[PBEsol+D3] SrNa₂Br₄ [C2/m]: enthalpy of formation = -2.01 eV per atom
[r2SCANh+SOC] TiAs₂S₆ [R3], (0001) biaxial strain, ε = +1.5%: theoretical VBM–CBM gap = 2.16 eV
[rVV10] Mo₃TiS₂Se₆ [P3m1]: min. optical phonon freq. at Γ (imag. as negative) = 15.43 cm⁻¹
[PBEsol] LaY2In3 [P4/mmm]: bulk elastic modulus = 60 GPa